First-principles data

According to PBEsol, Mn on the Cu site in CuInSiTe₄ (space group I4̄) (1 in 5) has a theoretical maximum bandgap in the neighbourhood of the Fermi energy of 0.548 eV and a theoretical E_gap (HOMO-LUMO) of 0.000 eV.